First-principles data

rutile germanium oxide / DFT (LDA) / energy per atom referenced to the Pa3̄ structure: -196.2 meV atom⁻¹